Simulation summary

With HSE06 hybrid DFT, we obtain for an As vacancy close to the interface between Al2O3 and the cation-terminated (001) surface of In0.5Ga0.5As (1.9 Å into the In0.5Ga0.5As from interface 2, the lower cation-terminated (001) face of In0.5Ga0.5As against Al2O3, at a site bonded to 2 Ga + 2 In) (remark: one site in one model; one charge is only metastable; includes a wider rearrangement of the stack; this method missed its lab check) a vertical level above valence band of In0.5Ga0.5As (charge 0 to -1) of 1.18 eV, a relaxation energy after the vertical transition (charge 0 to -1) of 0.53 eV, a vertical level above valence band of In0.5Ga0.5As (charge -1 to 0) of -0.03 eV, a relaxation energy after the vertical transition (charge -1 to 0) of 0.68 eV and a mass-weighted displacement ΔQ between the charge states (0/-1) of 10.4 amu^½ Å.